compound; space group; case; method; remark; energy of formation [eV]
Mg3Zn8Ga; Cm, monoclinic; neutral magnesium vacancy (next to 1 Ga, 3 Mg and 12 Zn), 36 atoms per supercell, pure elements as reference; r²SCAN+D3(BJ)-ATM; -; 1.06
BaLaTi2O5; P4/mmm, tetragonal; neutral antisite titanium on the lanthanum sublattice, 36 atoms per supercell, pure elements as reference; PET-OMat-S (machine-learned potential); -; 3.04
Ir3Pt; P4/mmm, tetragonal; neutral iridium vacancy (next to 12 Ir), 48-site supercell, μ_Ir at the Ir-rich limit; r2SCAN; -; 1.67
TaMo2Se2Te4; P3m1, trigonal; neutral tellurium vacancy (site 4 of 4), 36 atoms per supercell, pure elements as reference; PET-MAD-S 1.6 (machine-learned potential); doubtful: it includes the strain energy of another functional's geometry; 2.55
Ba4SrGaAl5; P-6m2; neutral Ba vacancy (16-fold site), 44-atom cell, from the pure elements; LDA; doubtful: it includes the strain energy of another functional's geometry; 2.03
CrRh7; Fm-3m, cubic; neutral oxygen interstitial defect, 32-site supercell, μ_Rh at the Rh-rich limit; optPBE-vdW; doubtful: it includes the strain energy of another functional's geometry; 0.98
BaLa2RuO6; R-3, rhombohedral; neutral lanthanum vacancy, 40 atoms per supercell, pure elements as reference; r²SCAN+rVV10; doubtful: it includes the strain energy of another functional's geometry; 6.10
NbIrNi4; F-43m, cubic; neutral nickel vacancy, 24 atoms per supercell, pure elements as reference; PBEsol; -; 1.50
MgCdSTe; P3m1, trigonal; neutral oxygen interstitial defect, 36 atoms per supercell, pure elements as reference; MACE-MPA-0+D3(BJ) (machine-learned potential); -; -1.19
discandium carbide; R-3m, rhombohedral; neutral carbon vacancy, 36-site supercell, μ_Sc at the Sc-rich limit; HSE06; doubtful: it includes the strain energy of another functional's geometry; -0.03
LaPtPdAl2; P4/nmm; neutral Pt vacancy, 30-atom cell, from the pure elements; r2SCAN; -; 3.51
LiTlZnSe2; C2/m, monoclinic; neutral antisite thallium on the zinc sublattice, 30 atoms per supercell, pure elements as reference; MACE-MPA-0 (machine-learned potential); -; 1.15
Ti2VRuO6; R3; neutral Ti vacancy (site 2 of 2), 40-atom cell, from the pure elements; PBEsol; -; 2.66
Ti4Co7Ge6; Im-3m, cubic; neutral germanium vacancy, 34 atoms per supercell, pure elements as reference; HSE06; doubtful: it includes the strain energy of another functional's geometry; 2.69
Mg14GaSn; P-6m2, hexagonal; neutral interstitial magnesium, 32 atoms per supercell, pure elements as reference; MACE-MPA-0 (machine-learned potential); doubtful: a label or description may not fit the structure that was computed; 1.30
Sr2Au; Pnnm, orthorhombic; neutral strontium vacancy, 24-site supercell, μ_Au at the Au-rich limit; HSE06; doubtful: it includes the strain energy of another functional's geometry; 0.96
Mg3S2Se; Cc, monoclinic; neutral antisite selenium on the sulfur sublattice (site 2 of 2), 72 atoms per supercell, pure elements as reference; r²SCAN+D3(BJ); doubtful: it includes the strain energy of another functional's geometry; 0.49
LiNiH3; Pm-3m, cubic; neutral boron interstitial defect, 40 atoms per supercell, pure elements as reference; r²SCAN+rVV10; doubtful; 2.87
Rb2KCu3As2; R-3m, rhombohedral; neutral interstitial rubidium, 32 atoms per supercell, pure elements as reference; LDA; doubtful: it includes the strain energy of another functional's geometry; 1.31
Pb7Se6Te; P-1; neutral Se vacancy (site 2 of 3), 28-atom cell, from the pure elements; AM05; doubtful: it includes the strain energy of another functional's geometry; 2.45
ScPd14Ag; P4/mmm, tetragonal; neutral palladium vacancy (site 5 of 5), 32 atoms per supercell, pure elements as reference; r2SCAN; -; 1.32
MgZrGe2O7; C2, monoclinic; neutral hydrogen interstitial defect, 33 atoms per supercell, pure elements as reference; HSE06; -; 2.61
Sc6Se5S; C2/m, monoclinic; neutral interstitial sulfur, 36 atoms per supercell, pure elements as reference; MACE-MPA-0 (machine-learned potential); -; 1.64
Sc4Rh2PdZn; R-3m, rhombohedral; neutral antisite rhodium on the palladium sublattice, 32 atoms per supercell, pure elements as reference; rev-vdW-DF2; doubtful: it includes the strain energy of another functional's geometry; -0.25
Ba2ZrTiO6; Fm-3m, cubic; neutral copper interstitial defect, 30 atoms per supercell, pure elements as reference; r²SCAN+D3(BJ)-ATM; -; 4.81
Ga3AlP2As2; Amm2, orthorhombic; neutral oxygen interstitial defect, 32 atoms per supercell, pure elements as reference; LDA; doubtful: it includes the strain energy of another functional's geometry; -2.58
Hf2Zr5C3N4; Cm, monoclinic; neutral zirconium vacancy (site 1 of 5), 42 atoms per supercell, pure elements as reference; optB88-vdW; doubtful: it includes the strain energy of another functional's geometry; 7.79
V6IrGe; Pm-3, cubic; neutral iridium vacancy, 32 atoms per supercell, pure elements as reference; r²SCAN+SOC; -; 5.43
Ba2LaCo2TaO8; P4/mmm, tetragonal; neutral oxygen vacancy (next to 2 Co), 28 atoms per supercell, pure elements as reference; r²SCAN+rVV10; doubtful: it includes the strain energy of another functional's geometry; 4.75
CrAu12Ag3; P4/mmm; neutral Ag vacancy (site 2 of 2), 32-atom cell, from the pure elements; BEEF-vdW; doubtful: it includes the strain energy of another functional's geometry; 0.03
GaPO2S2; P1, triclinic; neutral copper interstitial defect, 36 atoms per supercell, pure elements as reference; HSE06; -; 2.08
Cd6S5Se; P2/m, monoclinic; neutral interstitial cadmium, 48 atoms per supercell, pure elements as reference; PET-OMAD-S (machine-learned potential); -; 1.44